{"formula": "YbFe4Ge2", "sg": "P42/mnm, No. 136", "case": "(100) surface plane, 7.1 Å film", "xc": "rMS-RPBEl", "remark": "doubtful: it includes the strain energy of another functional's geometry", "specific surface energy [J/m²]": 1.54}